With HSE12s, we obtain for the (100) surface of Ru2CuAl3 (space group P4/nmm) (10.6 Å film) (remark: doubtful) a density of states within about 0.2 eV of the Fermi level of 0.294 states/eV per atom.
Calculations on a (110) slab of Pb5SnS6 (space group P2/m, no. 10) (3.6-Å-thick slab) with r2SCAN yield an electron affinity of 3.52 eV.
Calculations on a neutral S antisite on the In site (next to 1 In, 1 S and 2 Te) in ordered InTe0.5S0.5 (space group Pmn21, no. 31) (32 atoms/cell) with PBEsol yield a mean outward shift of the defect site's first shell of neighbours of 0.018 Å and a largest shift of a host atom of 0.425 Å.
With r2SCAN, we obtain for Ge on the Si site (site 2 of 3) in VNi2Si3 (space group R3m, no. 160) (1 in every 12 substituted) a substitution energy of 0.49 eV.
With HSE12, we obtain for Mn on the vanadium site in VW2Si6 (space group I4/mmm, no. 139) (1 in every 4 substituted) a density of states within about 0.4 eV of the Fermi level of 0.134 states/eV per atom.
With r²SCAN+rVV10, we obtain for a neutral Sc-site vacancy in Sc2NiIn8 (space group P4/mmm, no. 123) (33 atoms/cell) a density of states within about 0.4 eV of the Fermi level of 0.377 states/eV per atom.
With r2SCAN, we obtain for the (101) surface of Mg4SnSb (space group P4/mmm) (11.8 Å film) a surface energy of 0.51 J/m2.
Calculations on YSb15 (space group R3m, no. 160) with PBEsol0 (remark: doubtful) yield a computed widest gap near the Fermi level of 0.628 eV and a computed gap between filled and empty levels of 0.628 eV.
Calculations on a (110) slab of Li2MgIn (space group Fm-3m, no. 225) (9.4-Å-thick slab) with r2SCAN yield a mean distance to the nearest neighbour of 2.937 Å, a distance between the film's outermost nuclei of 8.227 Å and a shortest distance between two atoms of 2.905 Å.
Calculations on a thin film exposing the (11-20) face of ordered YAs0.5Sb0.5 (thickness: approx. 8 Å, indexing: ordered cell, substitution: La for outermost Y) with r2SCAN yield a work function of 3.03 eV.
Calculations on Ta5W2VC8 (space group Cm, no. 8) with PBEsol yield a density of states within about 0.4 eV of the Fermi level of 0.368 states/eV per atom.
Calculations on a (100) slab of SrZnIn2Sn (space group I4mm, no. 107) (9.5-Å-thick slab) with HSE12s yield a computed band gap of 0.00 eV.
With HSE06+D3(BJ), we obtain for a neutral F-site vacancy (2-fold site) in PdHF6 (space group C2/m, no. 12) (32-site supercell, all Δμ = 0 relative to the elemental phases) (remark: doubtful: it includes the strain energy of another functional's geometry) a defect formation energy of 1.41 eV.
Calculations on LiCrBr4 (space group P2/m, no. 10) with vdW-DF-C09 yield a mean electron mass of 0.98 m_e.
With BEEF-vdW, we obtain for V substituting for Y in CaY2O4 (space group Fd-3m) (1 in 16) a net spin moment of the cell of 1.997 μB and a largest spin moment on one atom of 1.822 μB.
Calculations on SmRu2Si2 (space group I4/mmm, no. 139) with MACE-MPA-0 (machine-learned potential) yield a volume of 17.2 Å³/atom.